First-principles data

Cs₄Cu₃AgPo₄ [No. 121] by DFT (r2SCAN) (remark: doubtful: the cell and its end members may not have kept one structure) => energy relative to the composition-weighted average of CsAgPo and CsCuPo in their P4/nmm forms 6.553 meV per atom